Within r2SCAN+SOC, the Sb_Ge defect (9-fold site) in Sr5Ge3 in I4/mcm (sublattice concentration 1/12) is found to have a DOS near EF (about ±0.4 eV) of 0.334 states/eV per atom.
Ag substituting for Zr in ZrS in P4/nmm (1 in 16) was studied in DFT (PBEsol), where its DOS near EF (about ±0.4 eV) equals 0.539 states/eV per atom.
Within MS-PBEl, the Sn_Co defect in Co2Ta in Fd-3m (sublattice concentration 1/16) is found to have a DOS near EF (about ±0.4 eV) of 1.163 states/eV per atom, a degree of spin polarisation around EF of -5.53 %, a M_tot per cell of 18.46 Bohr magnetons and a maximum local spin moment of 1.213 Bohr magnetons.
The Cu_Pd defect (next to 6 Au and 6 Pd) in Au6Pd5 in C2/m (sublattice concentration 1/15) was studied in DFT (r2SCAN), where its DOS near EF (about ±0.4 eV) equals 0.634 states/eV per atom.
Within BEEF-vdW, Cu2NiCo in C2/m is found to have a DOS near EF (about ±0.4 eV) of 1.068 states/eV per atom, a degree of spin polarisation around EF of -66.14 % and a maximum local spin moment of 1.670 Bohr magnetons.
BaSrNi2Zn2Ge4 in C222 was studied in DFT (r2SCAN), where its DOS near EF (about ±0.4 eV) equals 0.475 states/eV per atom, its Hill shear modulus equals 33.69 GPa, its Hill-averaged Young's modulus equals 86.87 GPa, its max. Γ phonon freq. (computed cell) equals 228.8 cm^-1, its E_mix (ref. SrNiZnGe2 and BaNiZnGe2, both I-4m2) equals 8.685 meV/atom and its Poisson's ratio (Voigt–Reuss–Hill average) equals 0.289.
Within DFT (r2SCAN), a neutral Bi vacancy in Ti5InBi2 in C2/c (32-atom cell) is found to have a DOS near EF (about ±0.4 eV) of 0.978 states/eV per atom.
The N_i^{0} defect in Cu2NiPd3 in P4/mmm (24-atom supercell) was studied in DFT (PBEsol), where its DOS near EF (about ±0.4 eV) equals 0.853 states/eV per atom, its degree of spin polarisation around EF equals -22.84 %, its M_tot per cell equals 2.365 Bohr magnetons and its maximum local spin moment equals 0.775 Bohr magnetons.
The V_Co^{0} defect in AlCoTi in I4mm (27-atom supercell) was studied in vdW-DF-C09, where its DOS near EF (about ±0.4 eV) equals 0.947 states/eV per atom.
VTa2 in P4/mmm was studied in optB88-vdW, where its DOS near EF (about ±0.4 eV) equals 1.505 states/eV per atom.
Within DFT (r2SCAN), V3Ti2C4 in C2/m is found to have a DOS near EF (about ±0.4 eV) of 0.418 states/eV per atom.
Si2GeSn in Imm2 was studied in DFT (r2SCAN), where its DOS near EF (about ±0.4 eV) equals 0.047 states/eV per atom.
Within DFT (r2SCAN), a neutral Rh vacancy in HfRh2Al5 in I4/mmm (40-atom cell) is found to have a DOS near EF (about ±0.4 eV) of 0.352 states/eV per atom.
Within r2SCAN+SOC, a neutral V-on-Ge antisite (6-fold site) in V10Ge7 in P-31m (34-atom cell) is found to have a DOS near EF (about ±0.4 eV) of 0.738 states/eV per atom.
Within DFT (PBEsol), the Mo_Mn defect in MnYGe in Pnma (sublattice concentration 1/8) is found to have a DOS near EF (about ±0.4 eV) of 0.801 states/eV per atom, a degree of spin polarisation around EF of -7.03 %, a M_tot per cell of 2.368 Bohr magnetons and a maximum local spin moment of 3.089 Bohr magnetons.
Within optB88-vdW, W substituting for Nb in Nb3Rh in Pm-3n (16.7% W) is found to have a DOS near EF (about ±0.4 eV) of 1.008 states/eV per atom.
Within r2SCAN+SOC, the Ga_Ta defect in TaSi2 in P3112 (sublattice concentration 1/9) (remark: doubtful: the average over energy may be far from the value at the Fermi level itself, and can even change the other way) is found to have a DOS near EF (about ±0.4 eV) of 0.275 states/eV per atom.
Within DFT (r2SCAN), a neutral Rh vacancy (11-fold site) in CaRh6Ge3Sb in P-6m2 (33-atom cell) is found to have a DOS near EF (about ±0.4 eV) of 0.385 states/eV per atom.
Ta substituting for Mo in Mo2Si in I4/mcm (1 in 16) was studied in DFT (PBEsol), where its DOS near EF (about ±0.4 eV) equals 0.727 states/eV per atom.
The V_Sn^{0} defect in SnZn2Sc2 in P4/mbm (30-atom supercell) was studied in DFT (LDA), where its DOS near EF (about ±0.4 eV) equals 0.640 states/eV per atom.
SnAu2Mg4 in R-3m was studied in r2SCAN+SOC, where its DOS near EF (about ±0.4 eV) equals 0.308 states/eV per atom.
Within DFT (r2SCAN), Fe8Co7Ni in Fmmm is found to have a DOS near EF (about ±0.4 eV) of 0.581 states/eV per atom, a degree of spin polarisation around EF of -54.49 % and a maximum local spin moment of 3.108 Bohr magnetons.
Within WC, L12 SnPt3 in Pm-3m is found to have a DOS near EF (about ±0.4 eV) of 0.348 states/eV per atom.
Within DFT (r2SCAN), SnNiFeO4 in Imma is found to have a DOS near EF (about ±0.4 eV) of 0.181 states/eV per atom, a degree of spin polarisation around EF of -94.45 % and a maximum local spin moment of 3.356 Bohr magnetons.
Within DFT (r2SCAN), the P_Te defect (site 2 of 3) in 1T'-TaTe2 in C2/m (sublattice concentration 1/18) (remark: doubtful: the cells may differ in a second way, such as a distortion that only some of them made, so their differences needn't come from the stated change) is found to have a DOS near EF (about ±0.4 eV) of 0.367 states/eV per atom.
Mo2V3ZrN6 in P3m1 was studied in HSEsol, where its DOS near EF (about ±0.4 eV) equals 0.351 states/eV per atom.
The V_Zn^{0} defect (site 1 of 3) in Zn3IrSc4 in P4/mmm (32-atom supercell) was studied in hybrid DFT (HSE06), where its DOS near EF (about ±0.4 eV) equals 0.476 states/eV per atom.
Within DFT (PBEsol), a neutral B vacancy in YFe2BSi in I4mm (25-atom cell) (remark: doubtful: it relaxed to a cell whose proportions differ from the given one's by over 8%) is found to have a DOS near EF (about ±0.4 eV) of 0.865 states/eV per atom, a degree of spin polarisation around EF of -26.05 %, a M_tot per cell of 8.146 Bohr magnetons and a maximum local spin moment of 1.539 Bohr magnetons.
BeSnPBi in Cc was studied in SCAN+rVV10, where its DOS near EF (about ±0.4 eV) equals 0.061 states/eV per atom.
Within MN15-L, Ag3AsO4 in P-43n is found to have a DOS near EF (about ±0.4 eV) of 0.216 states/eV per atom.
Within rev-vdW-DF2, the Hf_Zr defect in V2TaZrGe2 in P4mm (sublattice concentration 1/4) is found to have a DOS near EF (about ±0.4 eV) of 0.493 states/eV per atom.
Within DFT (LDA), the Pd_Si defect (9-fold site) in Nb5Si3 in Fmmm (sublattice concentration 1/12) is found to have a DOS near EF (about ±0.4 eV) of 0.437 states/eV per atom.